First-principles data

a learned potential, on a structure that the potential relaxed and DFT didn't run on scandium ruthenium chloride Sc2RuCl (P4/mmm, tetragonal) finished: volume after relaxation with a machine-learning interatomic potential instead of DFT = 18.74 Å3/atom, MLFF formation energy E_form of the MLFF-optimised structure without DFT re-optimisation = -0.939 eV/atom, machine-learned force field energy above the hull of competing phases (MLFF-optimised geometry, not optimised by DFT) = 226 meV per atom
a learned potential, on a structure that the potential relaxed and DFT didn't run on lithium telluride LiTe (P-421m, tetragonal) finished: volume after relaxation with a machine-learning interatomic potential instead of DFT = 24.56 Å3/atom, MLFF formation energy E_form of the MLFF-optimised structure without DFT re-optimisation = -0.794 eV/atom, machine-learned force field energy above the hull of competing phases (MLFF-optimised geometry, not optimised by DFT) = 116 meV per atom
a learned potential, on a structure that the potential relaxed and DFT didn't run on zirconium palladium germanide Zr20Pd3Ge9 (P63/mcm, hexagonal) finished: volume after relaxation with a machine-learning interatomic potential instead of DFT = 19.53 Å3/atom, MLFF formation energy E_form of the MLFF-optimised structure without DFT re-optimisation = -0.742 eV/atom, machine-learned force field energy above the hull of competing phases (MLFF-optimised geometry, not optimised by DFT) = 49 meV per atom
a learned potential, on a structure that the potential relaxed and DFT didn't run on Zr-Ni-Al compound Zr6Ni7Al16 (Fm-3m, cubic) finished: volume after relaxation with a machine-learning interatomic potential instead of DFT = 15.34 Å3/atom, MLFF formation energy E_form of the MLFF-optimised structure without DFT re-optimisation = -0.574 eV/atom, machine-learned force field energy above the hull of competing phases (MLFF-optimised geometry, not optimised by DFT) = 83 meV per atom
a learned potential, on a structure that the potential relaxed and DFT didn't run on Ge2 N4 Sc5 (Cm, monoclinic) finished: volume after relaxation with a machine-learning interatomic potential instead of DFT = 13.87 Å3/atom, MLFF formation energy E_form of the MLFF-optimised structure without DFT re-optimisation = -1.451 eV/atom, machine-learned force field energy above the hull of competing phases (MLFF-optimised geometry, not optimised by DFT) = 249 meV per atom
a learned potential, on a structure that the potential relaxed and DFT didn't run on palladium platinum copper silicide PdPtCuSi (Cmcm, orthorhombic) finished: volume after relaxation with a machine-learning interatomic potential instead of DFT = 14.38 Å3/atom, MLFF formation energy E_form of the MLFF-optimised structure without DFT re-optimisation = -0.411 eV/atom, machine-learned force field energy above the hull of competing phases (MLFF-optimised geometry, not optimised by DFT) = 145 meV per atom
a learned potential, on a structure that the potential relaxed and DFT didn't run on Ba1 Ga1 N3 Ta1 Y1 (Cmcm, orthorhombic) finished: volume after relaxation with a machine-learning interatomic potential instead of DFT = 17.21 Å3/atom, MLFF formation energy E_form of the MLFF-optimised structure without DFT re-optimisation = -1.244 eV/atom, machine-learned force field energy above the hull of competing phases (MLFF-optimised geometry, not optimised by DFT) = 58 meV per atom
a learned potential, on a structure that the potential relaxed and DFT didn't run on ZrNbTe4 (Cmcm) finished: volume after relaxation with a machine-learning interatomic potential instead of DFT = 27.94 Å3/atom, MLFF formation energy E_form of the MLFF-optimised structure without DFT re-optimisation = -0.727 eV/atom, machine-learned force field energy above the hull of competing phases (MLFF-optimised geometry, not optimised by DFT) = 68 meV per atom
a learned potential, on a structure that the potential relaxed and DFT didn't run on Ba6ReIn3P8 (P1) finished: volume after relaxation with a machine-learning interatomic potential instead of DFT = 28.52 Å3/atom, MLFF formation energy E_form of the MLFF-optimised structure without DFT re-optimisation = -0.835 eV/atom, machine-learned force field energy above the hull of competing phases (MLFF-optimised geometry, not optimised by DFT) = 126 meV per atom
a learned potential, on a structure that the potential relaxed and DFT didn't run on Au6 Ba1 Ge5 Sb1 Sc5 (Cm, monoclinic) finished: volume after relaxation with a machine-learning interatomic potential instead of DFT = 19.94 Å3/atom, MLFF formation energy E_form of the MLFF-optimised structure without DFT re-optimisation = -0.663 eV/atom, machine-learned force field energy above the hull of competing phases (MLFF-optimised geometry, not optimised by DFT) = 134 meV per atom
a learned potential, on a structure that the potential relaxed and DFT didn't run on B3 Bi1 Hf2 (Cmcm, orthorhombic) finished: volume after relaxation with a machine-learning interatomic potential instead of DFT = 14.29 Å3/atom, MLFF formation energy E_form of the MLFF-optimised structure without DFT re-optimisation = -0.778 eV/atom, machine-learned force field energy above the hull of competing phases (MLFF-optimised geometry, not optimised by DFT) = 88 meV per atom
a learned potential, on a structure that the potential relaxed and DFT didn't run on K3Hg2VTe6 (I4/mcm) finished: volume after relaxation with a machine-learning interatomic potential instead of DFT = 32.11 Å3/atom, MLFF formation energy E_form of the MLFF-optimised structure without DFT re-optimisation = -0.584 eV/atom, machine-learned force field energy above the hull of competing phases (MLFF-optimised geometry, not optimised by DFT) = 86 meV per atom
a learned potential, on a structure that the potential relaxed and DFT didn't run on Sr2PtBi (Fm-3m) finished: volume after relaxation with a machine-learning interatomic potential instead of DFT = 28.61 Å3/atom, MLFF formation energy E_form of the MLFF-optimised structure without DFT re-optimisation = -0.701 eV/atom, machine-learned force field energy above the hull of competing phases (MLFF-optimised geometry, not optimised by DFT) = 265 meV per atom
a learned potential, on a structure that the potential relaxed and DFT didn't run on magnesium zirconium titanium nitride MgZr2TiN4 (P4/mmm, tetragonal) finished: volume after relaxation with a machine-learning interatomic potential instead of DFT = 10.92 Å3/atom, MLFF formation energy E_form of the MLFF-optimised structure without DFT re-optimisation = -1.680 eV/atom, machine-learned force field energy above the hull of competing phases (MLFF-optimised geometry, not optimised by DFT) = 42 meV per atom
a learned potential, on a structure that the potential relaxed and DFT didn't run on CaNiBi (Pnma) finished: volume after relaxation with a machine-learning interatomic potential instead of DFT = 21.87 Å3/atom, MLFF formation energy E_form of the MLFF-optimised structure without DFT re-optimisation = -0.521 eV/atom, machine-learned force field energy above the hull of competing phases (MLFF-optimised geometry, not optimised by DFT) = 67 meV per atom
a learned potential, on a structure that the potential relaxed and DFT didn't run on yttrium magnesium silicide Y4Mg3Si2 (P2/m, monoclinic) finished: volume after relaxation with a machine-learning interatomic potential instead of DFT = 24.58 Å3/atom, MLFF formation energy E_form of the MLFF-optimised structure without DFT re-optimisation = -0.326 eV/atom, machine-learned force field energy above the hull of competing phases (MLFF-optimised geometry, not optimised by DFT) = 170 meV per atom
a learned potential, on a structure that the potential relaxed and DFT didn't run on zirconium palladium germanide Zr25Pd3Ge12 (P63/mcm, hexagonal) finished: volume after relaxation with a machine-learning interatomic potential instead of DFT = 19.55 Å3/atom, MLFF formation energy E_form of the MLFF-optimised structure without DFT re-optimisation = -0.760 eV/atom, machine-learned force field energy above the hull of competing phases (MLFF-optimised geometry, not optimised by DFT) = 46 meV per atom
a learned potential, on a structure that the potential relaxed and DFT didn't run on C6 Ca1 Nb12 Si4 Sn1 (P-6, hexagonal) finished: volume after relaxation with a machine-learning interatomic potential instead of DFT = 14.53 Å3/atom, MLFF formation energy E_form of the MLFF-optimised structure without DFT re-optimisation = -0.525 eV/atom, machine-learned force field energy above the hull of competing phases (MLFF-optimised geometry, not optimised by DFT) = 198 meV per atom